Calculated properties

Q: What does HSE06 on r2SCAN geometries give for an O atom (bonded to 1 In and 2 Ga; 2.56 Å from the defect) at interstitial H (charge -1; as H on metal; nearest metals In at 1.8 Å, Ga at 1.9 Å, Ga at 2.5 Å, Ga at 2.8 Å and In at 3.8 Å) in amorphous InGaZnO$_4$ cooled from the melt at 3 K/ps (remark: such values missed their lab check; a learned potential made the glass; usually not the lowest form at this charge; includes a lasting rearrangement of the glass)?
A: The oxygen-17 quadrupolar coupling C_Q is 6.34 MHz.

Task: estimate the r2SCAN with semicore states result for an O atom (bonded to 2 In and 2 Ga at 1.83 to 2.58 Å) in amorphous InGaO_x (In/Ga = 1/1) (undefected host, quenched structure no. 2) (remark: such values missed their lab check; a learned potential made the glass).
Answer: oxygen-17 quadrupolar coupling C_Q 3.82 MHz